## amorphous HfO2 with 6.7 OH/nm², H2O adsorbed on a full inhibitor layer of isopropanol (bound by iPrOH + OH* → C3H7O* + H2O; 5.0 per nm²), 1.19 nm² periodic slab model
optB88-vdW//r2SCAN+rVV10 results
remark: r2SCAN+rVV10 missed its lab check on layers' densities and losses; one patch of a glass that a learned potential made
molecular adsorption energy (negative if bound): -0.84 eV

## clean Cu(111), (cyclopentadienyl)tris(dimethylamido)hafnium adsorbed on a full inhibitor layer of isopropanol (bound by iPrOH → C3H7O* + ½ H2; 3.4 per nm²), less one molecule per cell,, 1.48 nm² periodic slab model
r2SCAN+rVV10 results
remark: not checked against measurements
molecular adsorption energy (negative if bound): -1.10 eV

## amorphous SiO2 with 4.1 OH per nm², dicobalt hexacarbonyl tert-butylacetylene adsorbed on a full inhibitor layer of (dimethylamino)trimethylsilane (bound by SiMe3(NMe2) + H* → SiC3H9* + C2H7N; 2.8 per nm²), 1.45 nm² cell
rev-vdW-DF2//r2SCAN+rVV10 results
remark: not checked against measurements; one patch of a glass that a learned potential made; the slab has a lower form
molecular adsorption energy (negative if bound): -0.55 eV

## TiN(111), with a full layer of F in the places of the next N, tricarbonyl(2,3-dimethylbutadiene)ruthenium adsorbed, 0.93 nm² cell
optB88-vdW//r2SCAN+rVV10 results
remark: not checked against measurements
molecular adsorption energy (negative if bound): -0.71 eV

## clean Ru(0001), H2O adsorbed on a full inhibitor layer of CF3COOH (bound by CF3COOH → C2O2F3* + ½ H2; 6.3 per nm²), 1.57 nm² periodic slab model
r2SCAN+rVV10 results
remark: this method missed its lab check on layers' densities and losses
molecular adsorption energy (negative if bound): -1.34 eV

## clean W(110), H2 adsorbed on a full inhibitor layer of 1,3-dimethylimidazol-2-ylidene (bound by IMe → C5H7N2* + ½ H2; 3.4 per nm²), 1.48 nm² periodic slab model
r2SCAN+rVV10 results
remark: this method missed its lab check on layers' densities and losses
molecular adsorption energy (negative if bound): -0.04 eV